breaking of the Ti-O bond of Ti(OSiH3)2(OH)-OSiH3 by water in aqueous solution (a model cluster for titanium silicate), 3 further explicit waters, in pure water, hydrolysis
functional: PBE0-D3(BJ)/SMD//B3LYP-D4
remark: this method missed its lab check; the metal has fewer neighbors than in many solids, so may react far more easily than its film; the metal may hold too few waters; ωB97M-V's barriers on metals are below measured ones; forms with a further bridge, which can be much lower, were left out
Gibbs free energy barrier at 25 °C (largest rise from the reactants or any preceding minimum): 51.2 kJ/mol
log10 of the Eyring rate constant per bond (s⁻¹) in pure water at 25 °C: 3.8

monoclinic HfO2, Li_{i}-La_{Hf} pair, charge +2, spin 1, about C1 symmetry, nucleus: O with 3 Hf at 2.11 to 2.26 Å, 1 O at 2.22 Å and 1 Li at 2.26 Å, 2.22 Å from the atom with the most spin
functional: r2SCAN on HSE06 geometries
remark: in a test radical the isotropic part was over 25% off the all-electron value
¹⁷O hyperfine coupling (Axx + Ayy + Azz)/3: -39.3 MHz
axial component of the ¹⁷O hyperfine tensor, (A∥ − A_iso)/2: -32.3 MHz

YF3(010) with one added YF3 unit, reaction Y* + F* + CH4(g) → Y(CH3)* + HF(g) at the added Y atom (originally bonded to 6 F), 1.66 nm² cell
functional: ωB97M-V//r2SCAN+rVV10
remark: not checked against measurements
reaction energy for uptake of the ligand: 2.72 eV

the reaction Al(CH2CHCH2)Cl* → AlCl* + CH2CHCH2* on Al-terminated NiAl(100)
functional: rev-vdW-DF2
remark: this method puts whole depositions too far uphill
reaction energy relative to isolated adsorbed species, without coadsorbate interactions: -0.76 eV

Ir(111) (clean surface), ordered monolayer of the carboxylic acid C5H10O2 (R-COOH → RCOO* + ½ H2, R = butyl)
functional: optB88-vdW on rev-vdW-DF2 geometries
remark: this kind of calculation missed its lab check
most stable coverage by energy per molecule (among 3.93, 4.49 and 5.24): 4.49 molecules/nm²

monoclinic ZrO2, Cl_{O}-C_{O} pair, in its lowest form at each charge
functional: HSE06
remark: not checked against measurements
formation energy relative to the unstrained crystal at -1.5% hydrostatic volume strain, charge -1, Fermi energy at the valence band edge: 382 meV
formation energy relative to the unstrained crystal at +1.5% hydrostatic volume strain, charge -1, Fermi energy at the valence band edge: -319 meV
change in defect formation energy at -2% biaxial strain in the (001) plane for charge state -1, with the Fermi level at the VBM: 390 meV
change in defect formation energy at +2% biaxial strain in the (001) plane for charge state -1, with the Fermi level at the VBM: -384 meV
change in defect formation energy at -1% strain under uniaxial stress along [100], charge state -1, Fermi level at the VBM: 199 meV
change in defect formation energy at +1% strain under uniaxial stress along [100], charge state -1, Fermi level at the VBM: -183 meV

Pca2₁ HfO2 with 6.25% Gd on cation sites, compensated by vacancies on 1.56% of O sites, clamped to the polar phase's (001) plane at +3% biaxial strain, in its own lowest orientation, one quasi-random Hf30Gd2O63 cell
functional: LDA
remark: not checked against measurements
shortest pseudocubic lattice parameter: 4.899 Å
middle pseudocubic lattice parameter: 5.145 Å
longest cell edge in the pseudocubic setting: 5.355 Å

gallium zinc oxide (amorphous, 1 Ga per 2 Zn), Ga atom (bonded to 4 O; 3.74 Å from the defect) at an O vacancy (charge 0; the missing O was bonded to 1 Ga and 3 Zn; nearest metals Ga at 1.4 Å, Zn at 2.0 Å, Zn at 2.4 Å, Zn at 2.5 Å and Ga at 3.4 Å)
functional: r²SCAN
remark: such values missed their lab check; a learned potential made the glass; includes a lasting rearrangement of the glass
⁷¹Ga QCC (C_Q): 16.1 MHz
η (EFG): 0.20

bare In0.5Ga0.5As(110) surface, surface Ga atom (bonded to 3 As, and to O of the adsorbate; 0.6 Å below the adsorbate-free surface's top heavy atom) beside intact adsorbed acetylacetone (enol), coverage 0.69 per nm²
functional: PBEsol ΔSCF on r2SCAN+rVV10 geometries
remark: its lab check passed, but had no case like this; the alloy is an ordered stand-in
binding energy offset of the gallium 2p3/2 photoemission peak from the substrate's own peak: 0.16 eV

TiSi2 (space group Fddd), freestanding 1.24-nm-thick (111)-oriented thin film, with a the shortest axis and c the longest, 20 atomic layers, both faces Si-terminated and cut 0.28 Å above the next Si layer, with 4.4 N atoms/nm² adsorbed in an ordered layer on the top face, 300 K, current along [1-10]
functional: r²SCAN
remark: not checked against measurements; for the clean film: partly reconstructed from the ideal cut
ballistic conductance relative to the clean film along the same crystal direction: 0.830

amorphous In-Ga-Zn-O (In:Ga:Zn = 5:1:3), random O atom, defect-free
functional: r2SCAN with a full core hole
remark: such values missed their lab check; a learned potential made the glass
E_centroid (O K-edge XAS, 528–548 eV, 1 eV broadening, calibrated to expt. ZnO peak, avg. of the 5 sites bonded to 2 In + 1 Zn): 538.31 eV
E_centroid (O K-edge XAS, 528–548 eV, 1 eV broadening, calibrated to expt. ZnO peak, avg. of the 10 sites bonded to 2 In + 2 Zn): 538.47 eV
E_centroid (O K-edge XAS, 528–548 eV, 1 eV broadening, calibrated to expt. ZnO peak, avg. of the 8 sites bonded to 3 In + 1 Zn): 538.32 eV
E_centroid (O K-edge XAS, 528–548 eV, 1 eV broadening, calibrated to expt. ZnO peak, avg. of the 3 sites bonded to 1 In + 1 Ga + 2 Zn): 538.39 eV
E_centroid (O K-edge XAS, 528–548 eV, 1 eV broadening, calibrated to expt. ZnO peak, avg. of the 3 sites bonded to 1 In + 3 Zn): 538.49 eV

rutile GeO2 (space group P4_2/mnm), Cd_{Ge}, charge 0, spin 1, about D2h symmetry, nucleus: Ge with 6 O at 1.84 to 1.93 Å, 2.94 Å from the atom with the most spin, mean of 2 alike
functional: r2SCAN on HSE06 geometries
remark: the isotropic part lacks core polarization
isotropic ⁷³Ge hyperfine constant: 6.41 MHz
⁷³Ge axial hyperfine parameter b (defined by A∥ = a + 2b): -0.02 MHz